Simulation summary

formula  system  theory  incipient Al–O bond distance [angstrom]  Mayer bond order of the forming Al-O bond
the transition state of the gas-phase ligand exchange SiH(OCH3)3 + AlH3 → SiH2(OCH3)2 + AlH2(CH3O)  singlet path  ωB97X-D3(BJ)  1.74  0.88